{"formula": "Pd2InSb", "sg": "Pmn21", "case": "(100) surface plane, 7.9-Å-thick slab", "xc": "r2SCAN meta-GGA", "workfunction [eV]": 4.54}
{"formula": "AgCrTe2", "sg": "R3m", "case": "(11-20) surface plane, 8.2-Å-thick slab", "xc": "r2SCAN meta-GGA", "workfunction [eV]": 4.99}
{"formula": "fluorite-type CoSi2", "case": "(111) surface plane, 9.2-Å-thick slab", "xc": "DFT (PBE)", "DOS near EF (about ±0.2 eV) [states/eV per atom]": 0.661}
{"formula": "body-centered cubic Sr", "case": "(110) surface plane, 9.9-Å-thick slab", "xc": "DFT-LDA", "remark": "doubtful: it includes the strain energy of another functional's geometry", "surface energy γ [J m⁻²]": 0.42}